Calculated properties

cubic diamond (C), Ag_C, charge +1, spin 1, about C3v symmetry, nucleus: C with 4 C at 1.48 to 1.56 Å, 1.48 Å from the atom with the most spin, mean of 6 alike | DD-PBE0 on HSE06 geometries | isotropic ¹³C hyperfine coupling constant: -6.90 MHz | b(¹³C) (where A∥ = a + 2b): 0.88 MHz | spin density integrated over the atom's Voronoi cell: 0.009 electrons
beta-SiC, vanadium-on-Si substitution, 3C polytype, charge 0, spin 1/2, about D2d symmetry, nucleus: C with 4 Si at 1.88 to 1.89 Å, 4.75 Å from the atom with the most spin, mean of 4 alike | DD-PBE0 on HSE06 geometries | isotropic ¹³C hyperfine coupling constant: -0.78 MHz | b(¹³C) (where A∥ = a + 2b): -0.07 MHz | spin density integrated over the atom's Voronoi cell: -0.002 electrons